PdSnSe$_{2}$ (Pmn2$_{1}$), face: (1 0 1)
functional: DFT (r2SCAN)
remark: on (101)
r2SCAN potential of zero charge E$_{pzc}$: 0.24 V
C$_{dl}$ (r2SCAN): 13.0 μF/cm²

Re2Al (I4/mmm), face: (1 1 0)
functional: DFT (r2SCAN)
remark: on (110)
r2SCAN potential of zero charge E$_{pzc}$: 0.03 V
C$_{dl}$ (r2SCAN): 15.9 μF/cm²

ZnSnBiSb (R3m), face: (0 0 1)
functional: DFT (r2SCAN)
remark: on (0001)
r2SCAN potential of zero charge E$_{pzc}$: -0.60 V
C$_{dl}$ (r2SCAN): 12.4 μF/cm²